Calculated properties

Calculations on the reaction 1/2 H2(g) → H(surface) on 4H-SiC(000-1):H (one H per top C atom) following adsorption of 4.1 H per square nanometre (0.98 nm^2 surface supercell) with r2SCAN+rVV10 (remark: this method missed its lab check on metals; a rebuilt layer, which a real surface needn't reach; on the hexagonally stacked one of this polytype's two terraces) yield an average reaction energy from zero to this coverage of 0.34 eV and an avg. reaction energy, initial coverage 2.0 nm⁻², final coverage as stated of 0.35 eV.
Calculations on the gas-phase abstraction reaction of CrO2Cl2 with SiH3 to give CrO2Cl and SiH3Cl with ωB97X-D3(BJ) yield a Hirshfeld atomic charge of chromium in product 1 of 0.77 e, a length of the newly formed Si–Cl bond in the second product of 2.05 Å, a Mayer bond order of the new Si-Cl bond in the second product of 1.13 and a Hirshfeld charge of the silicon atom in the second product of 0.34 e.
With RPBE//rev-vdW-DF2, we obtain for RhCl3 adsorbed on Rh(111) precovered with 9.9 CO per nm² (1.01 nm² cell) (remark: the same calculation in rev-vdW-DF2 missed its lab check on clean surfaces; an adsorbed state may be short-lived; it may split as it lands) a shift in adsorption energy vs. the clean surface (positive if weaker) of 4.64 eV.
With HISS, we obtain for Ca on Ga's site next to P on N's site in wurtzite GaN (P63mc) (net spin 1 μB at charge +2 and 0 μB at charge +1, in a metastable form at charge +2) (remark: it has rearranged away from the named sites; one charge is never the lowest (negative U)) a generalized coordinate change ΔQ, charge states +2/+1 of 2.15 amu^½ Å and a maximum ionic displacement between the +2 and +1 charge states of 0.16 Å.
With HSE06 at r2SCAN's lattice, we obtain for interstitial H next to interstitial H in HfZrO4 (Pc) (polar orthorhombic phase, Hf and Zr in alternate (001) planes, charge -2, C1 symmetry, local vibrational mode: the 2nd highest of 6) a vibrational wavenumber in the harmonic approximation using a cell with 96 sites and a single k point of 1583 cm^-1.
With TASK, we obtain for near-interface N_Ge in the GeO2/Ge(001) system (in the germanium, 4.0 Å away from interface 1) (remark: one site in one model; one charge is only metastable; the same calculation in HSE06 missed its lab check) a (+1/0) charge transition level above the Ge VBM of -0.61 eV and a (0/-1) charge transition level above the Ge VBM of -0.06 eV.
Calculations on a surface Hf atom (bonded to 3 O and 3 F, and to Cl of the adsorbate; 2.7 Å below the adsorbate-free surface's top heavy atom) beside intact adsorbed AlCl3 on amorphous HfO2 with 6.7 F per nm² (coverage 0.84 per nm²) with r2SCAN on r2SCAN+rVV10 geometries (remark: one small patch, and a learned potential made the glass; the surface is metastable, as it has a lower form) yield a Bader effective charge of hafnium in the ground state of 2.67 e and a Bader charge of Hf with the core hole (hole charge included) of 2.83 e.
With PBE0-D3(BJ)/SMD//B3LYP-D4, we obtain for breaking of the Ga–N bond in the GaN model compound Ga(OH)2(H2O)-NHGa(OH)2(H2O) by ethanoic acid under aqueous conditions (microsolvated by 3 extra waters, 1 mol/L etchant, metal binds the entering ligand first) (remark: this method missed its lab check; the change with temperature is unreliable; the metal has fewer neighbors than in many solids, so may react far more easily than its film; the metal may hold too few waters; ωB97M-V's barriers on metals are below measured ones; forms with a further bridge, which can be much lower, were left out) a log10 of the per-bond transition state theory rate in s⁻¹ at 80 °C in 1 M etchant of 4.9.
Calculations on an O atom (bonded to 1 Ga and 3 Zn; to 1 Ga and 2 Zn without the defect; 3.03 Å from the defect) at an O vacancy with one H 2.5 Å away (charge -1; as H on metal; the missing O was bonded to 1 Ga and 3 Zn; the metals nearest to the vacant site are Ga at 1.6 Å, Zn at 1.6 Å, Zn at 1.7 Å, Zn at 2.5 Å and Ga at 3.2 Å) in amorphous Ga-Zn oxide (Ga:Zn = 1:5) with r²SCAN (remark: such values missed their lab check; a learned potential made the glass; metals trap two of the electrons, and in HSE06 such forms are almost never as stable as charge +1) yield a ¹⁷O NMR quadrupolar coupling parameter C_Q of 3.11 MHz and an EFG asymmetry parameter η of 0.80.
With rev-vdW-DF2//r2SCAN+rVV10, we obtain for the etch step *OH + *OH → *O + H2O(g) (H2O forming from OH and a neighbouring OH; once the site has reacted with 2 HF) on bare bixbyite In2O3(111) slab (supercell cross-section 1.78 nm²) (remark: not checked against measurements; the initial surface may have a lower form; the product is barely a minimum) a reaction energy with the products still on the surface, before desorption of 1.35 eV.
With rev-vdW-DF2//r2SCAN+rVV10, we obtain for the etch step (*NH)(*O)SiF2 + HCl(g) → (*O)SiClF2···*NH2 (HCl adding across the Si-N back bond; once the site has reacted with 1 HF) on amorphous Si2N2O surface with 1.7 NH2/nm², 3.4 OH/nm² and 3.4 NH/nm² (before the step, the reacting Si has bonded neighbors F at 1.58 and 1.60 Å, O at 1.62 Å and N at 1.68 Å, simulation cell area 1.18 nm²) (remark: r2SCAN+rVV10 missed its lab check on barriers; a higher saddle may lie on the way; a proton is already shared or passed in the adsorbed state; its edge-sharing tetrahedra may be unusually reactive; one patch of a glass that a learned potential made; one site of one small amorphous model; other bonds change too; the saddle covers only a later part of the step; the surface is metastable, as it has a lower form) an activation barrier relative to the adsorbed reactants of 0.73 eV.
Calculations on the gas-phase dissociation LaCl2(OEt) → LaCl2 + OEt with CCSD(T)//ωB97X-D3(BJ) (remark: not checked against measurements; a structure keeps a stray imaginary mode) yield a bond dissociation energy D_0 of 5.08 eV.
Calculations on Sn in an interstitial position (Sn_{i}) in α-quartz GeO2 (P3121, #152) (lowest-energy structure on the migration pathway) with r²SCAN (remark: not checked against measurements) yield a relaxation volume of the defect with charge +2, electron chemical potential at the VBM of 28.1 Å^3 and a defect relaxation volume in charge state +2 at E_F = E_CBM of 41.5 Å^3.
With r2SCAN molecular dynamics, we obtain for the recoil ejection of Si from the surface of chlorine-modified silicon (100) (starting surface: clean, p(2×2) asymmetric dimers, amount added: 10.2 atoms/nm²) (kick along the outward normal to the Si atom and not to its ligands, which has 1 Si-Si and 3 Si-Cl bonds to the surface or its ligands and lies 1.03 Å below the highest atom, 1.18 nm² cell at 0 K) (remark: not checked against measurements; it's so stretched that it may come apart) an estimated residual outward kinetic energy of SiCl3 after escape, for a recoil energy of 14.39 eV of 2.14 eV.
With HSE06 on r2SCAN+rVV10 geometries, we obtain for Hf-site Gd at the (011) head-to-tail 90° domain boundary in ferroelectric Pca21 Hf0.5Zr0.5O2 (a twin that exchanges b and c, by the operation (a,c,b), cations ordered in planes that alternate along a, charge -1, defect at (0, 0, 0) of the non-polar parent's cell, one defect per 75 Å² of wall, wall moving with oxygen staying in its cation tetrahedron) (remark: not checked against measurements) a DW migration barrier, defect-free, same wall area of 0.041 eV.
Calculations on the complex formed by an As vacancy and Si at the As position (VAs–SiAs) in cubic GaAs (charge +1, spin 1/2, about Cs symmetry, nucleus: As with 4 Ga at 2.45 to 2.48 Å, 2.46 Å from the atom with the most spin, mean of 2 alike) with HSE06 (remark: this charge is never the stable one; the isotropic part lacks core polarization; in a test radical the isotropic part was over 25% off the all-electron value) yield an isotropic hyperfine coupling to arsenic-75 of 28.9 MHz and a ⁷⁵As anisotropic HFCC (A∥ − A_iso)/2 of 13.0 MHz.